DFT results

Within EAM (force field), FePt$_{2}$Ni (space group P4/mmm, #123) (remark: without LO-TO splitting) is found to have a highest Γ-point phonon frequency of 240 cm⁻¹.
Pt$_{2}$CoAl$_{3}$ (space group P4/mmm, #123) (under uniaxial strain of +0.75% in the [110] direction) was studied in HSE06 (remark: without LO-TO splitting), where its highest Γ-point phonon frequency equals 385 cm⁻¹.
TaWS$_{2}$Se$_{2}$ (space group P3m1, #156) ((0001) biaxial strain, ε$_{∥}$ = +3%, ε$_{⊥}$ = 0) was studied in r²SCAN+D3(BJ) (remark: without LO-TO splitting), where its highest Γ-point phonon frequency equals 393 cm⁻¹.
ZrNi$_{5}$ (space group Cmmm, #65) was studied in r2SCAN (remark: without LO-TO splitting), where its highest Γ-point phonon frequency equals 262 cm⁻¹.
Within PBEsol, ordered Ba$_{0.5}$Sr$_{0.25}$Ca$_{0.25}$O (space group P2/m, #10) (applied [100]–[010] shear of +5.4%) (remark: without LO-TO splitting) is found to have a highest Γ-point phonon frequency of 433 cm⁻¹.
Within r²SCAN+D3(BJ), Mg$_{2}$Al$_{2}$Te$_{4}$Se (space group P$\bar{3}$m1, #164) (under uniaxial strain of -1% in the [1$\bar{1}$00] direction) (remark: without LO-TO splitting) is found to have a highest Γ-point phonon frequency of 420 cm⁻¹.
BaPt$_{4}$Cd (space group F$\bar{4}$3m, #216) was studied in r2SCAN (remark: without LO-TO splitting), where its highest Γ-point phonon frequency equals 196 cm⁻¹.
TiTa2W (space group P4/mmm) was studied in HISS+SOC (remark: without LO-TO splitting), where its highest Γ-point phonon frequency equals 229 cm⁻¹.